r²SCAN run on AgBiOSe [#129], -3% biaxial strain parallel to (110) finished: cell volume per atom = 18.4 Å³ per atom